Calculated properties

CuAu-ordered InGaP2 in P-4m2, electrons | HSE06+SOC | Seebeck coefficient at 900 K and a carrier concentration of 1e+18 cm⁻³ -468 μV/K | Seebeck coefficient at 900 K and a carrier concentration of 1e+19 cm⁻³ -290 μV/K | Seebeck coefficient at 900 K and a carrier concentration of 1e+20 cm⁻³ -173 μV/K
Mg3ZnO4 in #8 | r²SCAN | r²SCAN-calculated energy gap at 300 K 2.64 eV